Calculated properties

| Crystal | Symmetry | Functional | G-modulus [GPa] | Modulus of elasticity [GPa] | Poisson's ratio σ | Theoretical density [g/cm³] | B [GPa] | Ranganathan–Ostoja-Starzewski anisotropy index |
|---|---|---|---|---|---|---|---|---|
| Ta$_2$W | C2/m | DFT-r2SCAN | 70.8 | 193 | 0.36 | 17.5 | 233 | 0.06 |
| C$_2$H$_3$F$_2$NO | P2$_1$/c | r2SCAN+rVV10 | 11.4 | 28.4 | 0.25 | 1.97 | 17.7 | 1.6 |